First-principles data

compound & system & method & remark & result \\
\hline
bond scission SiHCl$_{3}$* → SiHCl$_{2}$* + Cl* on Ru/Si-terminated CsCl-structure RuSi(110) bearing 2.1 coadsorbed trimethylenemethane per nm² & 0.97 nm² cell, tmm: trimethylenemethane & harmonic transition-state theory on r2SCAN+rVV10//rev-vdW-DF2 & the same calculation in rev-vdW-DF2 missed its lab check on clean surfaces' barriers & log₁₀(k_−1/s⁻¹), reverse step, per site with θ = 1 for each reacting adsorbate, T = 300 °C -4.7; log₁₀ of the reaction probability per gas-surface collision at 300 °C, without blocking by the layer -5.5 \\
4H-CSi & Cl at the C position complexed with As at the Si position (Cl$_{\mathrm{C}}$–As$_{\mathrm{Si}}$), on a hexagonal Si lattice site and a quasi-cubic C lattice site, total spin moment 1 μB in the +3 charge state and 0 μB in the +2 charge state & DD-r2SCAN + one-dimensional multiphonon theory with HSE06 coupling & the pair isn't bound at some charges; the repulsion is overstated; such values missed their lab check badly, and real capture can be far faster & direct MPE hole capture cross section at room temperature (initial charge +2) 2.3e-22 cm² \\
low-density non-crystalline InGaZnO$_{4}$ (mass density 5.24 g/cm³) & O atom (bonded to 2 Ga and 1 Zn; 2.86 Å from the defect) at an O vacancy with one H 2.6 Å away (charge -1; as H on metal; the missing O was bonded to 2 In and 2 Zn; the metals nearest to the vacant site are In at 1.6 Å, In at 2.0 Å, Zn at 2.2 Å, Zn at 2.3 Å and Ga at 3.4 Å) & LAK on r2SCAN geometries & such values missed their lab check; a learned potential made the glass; metals trap two of the electrons, and in HSE06 such forms are almost never as stable as charge +1 & C_Q(¹⁷O) 4.19 MHz \\
clean Ge(001)-2×1 & reaction SiH4(g) → SiH3* + H* (dissociative adsorption; SiH3 goes to the Ge atom and H to the B atom) at the two atoms of one dimer (bare Ge and bare B), 2.56 nm² cell & r2SCAN+rVV10 & not checked against measurements & energy of the product relative to the separated reactants -1.73 eV \\
reaction of Si(CH$_{3}$)$_{2}$(NH$_{2}$)$_{2}$ with NH$_{3}$ to form Si(CH$_{3}$)(NH$_{2}$)$_{3}$ and CH$_{4}$ in the gas phase & - & PBE0-D3(BJ)//ωB97X-D3(BJ) & - & enthalpy of reaction at 298 K -65.7 kJ/mol \\
otherwise H-terminated Si(110) & band of the bend of SiH bonded to three Si (4 modes per cell) beside the reacting site before the step SiHCl3(g) → SiHCl2* + Cl* (at two bonded surface atoms (bare Ge and bare Ge)), 1.3 nm² supercell & rev-vdW-DF2 & not checked against measurements & IR intensity per cell from the dynamic dipole normal to the surface 2.7 km/mol \\
reaction Ru(CH2CHCH2)2(cod)* → Ru(CH2CHCH2)(CH2CCH2)(cod)* + H* on Ru(0001) precovered with 7.5 O per nm² & 1.59 nm² cell, cod: 1,5-cyclooctadiene & harmonic transition-state theory on optB88-vdW//rev-vdW-DF2 & the same calculation in rev-vdW-DF2 missed its lab check on clean surfaces' barriers; any barrier to entering the layer is left out; may be too fast, as any rise to the separated fragments isn't counted & log₁₀ of the reaction probability per gas-surface collision at 300 °C, without blocking by the layer -0.1 \\
(101) surface of α-cristobalite SiO$_{2}$ with 4.9 Q³ silanols/nm² & band of the rock of CH3 bonded to Al (mixed with the motion of the slab's own bonds; antisymmetric Al-O stretch of O bonded to two Al and C; the lower in wavenumber of 2 such; 6 modes per cell) at the reacting site after the step O-SiMe3* + [AlMe2(OiPr)]2 → O-Al2Me3(OiPr)2* + SiMe4 (earlier: SiMe3(NMe2) binds at O-H and loses NMe2 as HNMe2), 1.6 nm² supercell & r2SCAN+rVV10 & such values missed their lab check in r2SCAN+rVV10; the product may have lower forms; less sure, as it couples to atoms that were held & intensity-weighted average harmonic wavenumber 653 cm⁻¹; harmonic vibrational frequency upon H-to-D isotopic substitution 539 cm⁻¹ \\
monoclinic HfO$_{2}$ & Lu at the Hf position complexed with In at the Hf position (Lu$_{\mathrm{Hf}}$–In$_{\mathrm{Hf}}$), spin magnetic moments of 1 and 0 μB in charge states -1 and -2, respectively, metastable in charge state -1 & HISS & one charge is never the lowest (negative U); the pair isn't bound at some charges; the host also self-traps holes; such values missed their lab check & vertical hole photoionization energy of the defect in charge state -1 2.69 eV \\
gaseous SiH3(StBu) & name: (tert-butanethiolato)silane & binary-encounter-Bethe (BEB) theory on G0W0 levels//ωB97X-D3(BJ) & not checked against measurements & energy of the electron-impact ionisation cross-section maximum 67 eV \\
transition state of the gas-phase reaction MoH2Cp2 + Si(CH3)(OSiH3)3 → MoH2(CH3)Cp + Si(OSiH3)3(cyclo[CHCHCHCHCH]) & singlet path, step 2 of 2; second reactant: a molecular model of a methyl; surface modeled: a low-k organosilicate & ωB97X-D3(BJ) & - & d(Mo–C) for the bond broken by the reaction 2.05 Å; Mo-C MBO (bond broken on reaction) 2.12; d(Si–C) for the bond broken by the reaction 3.23 Å; Si-C MBO (bond broken on reaction) 0.00; distance between the Mo and C atoms that become bonded in the reaction 2.21 Å; Mayer bond order of the Mo–C bond formed in the reaction 1.06 \\
LaCl3(10-10) & reaction La(OiPr)3* → La vacancy + La(OiPr)3(g) at a top La atom (originally bonded to 8 Cl), 1.96 nm² cell & HSE06-D3(BJ)//r2SCAN+rVV10 & not checked against measurements & ΔE$_{des}$ of the etch product 5.23 eV \\
CuAu-I ordered As$_{2}$GaIn & interstitial H atom complexed with S at the As position (H$_{\mathrm{i}}$–S$_{\mathrm{As}}$), alloy with ordered site occupancies, energetically preferred defect structure taken separately for each charge & r2SCAN & not checked against measurements & lowest eigenvalue of the elastic dipole tensor in charge state 0 (positive for lattice expansion) 0.1 eV; median of the three elastic dipole tensor eigenvalues for the defect with charge 0 (positive when the crystal tends to expand) 0.1 eV; highest principal component of the elastic dipole tensor, P$_{max}$ (charge state 0, positive for expansion of the host) 5.3 eV \\
TaN(100) (cubic, clean, distorted) & surface Ta atom (bonded to 5 N, and to Co of the adsorbate; 0.6 Å below the adsorbate-free surface's top heavy atom; one of 2 alike) beside intact adsorbed CoCp2, coverage 0.65 × 10¹⁴ cm⁻² & r2SCAN on r2SCAN+rVV10 geometries & the thin slab distorts; the surface is metastable, as it has a lower form; partly dissociated, with a bond stretched by over 18% & ground-state Bader charge of Ta 1.81 e; Bader charge on Ta in the core-hole state, including the charge of the hole 1.30 e; initial-state ΔBE(Ta 4f7/2) range across like atoms (max − min) 0.07 eV \\
B4 OZn & Li at the Zn position complexed with Ag at the Zn position (Li$_{\mathrm{Zn}}$–Ag$_{\mathrm{Zn}}$), charge 0, spin 1, about Cs symmetry, nucleus: Li with 4 O at 1.94 to 2.05 Å, part of the defect, 3.36 Å from the atom with the most spin & HSE06 & - & contact hyperfine coupling to the lithium-7 nucleus -0.65 MHz; ⁷Li dipolar hyperfine coupling T (A∥ = a$_{iso}$ + 2T) 0.93 MHz; ⁷Li quadrupole coupling constant (QCC) -0.11 MHz; integrated spin magnetization in the atom's Voronoi volume -0.001 electrons \\
reaction NiCp(NO)* → Ni(cyclo[CCHCHCHCH])(NO)* + H* on Ni-terminated δ-Ni2Si(100) (axes b < a < c) precovered with 7.6 H per nm² & 1.05 nm² surface supercell & rev-vdW-DF2 & the barrier may be too high, as the path starts above the reactants' lowest state; the layer rearranges into a higher form than its reference, and a lower one may exist & carbon-hydrogen distance in the activated complex (bond being broken) 1.88 Å; imaginary frequency of the transition state (magnitude, rigid slab) 580 cm⁻¹; total net Bader charge of the adsorbed species in the TS geometry -0.63 e; ΔE$_{ZPE}$‡ for the forward reaction -0.18 eV \\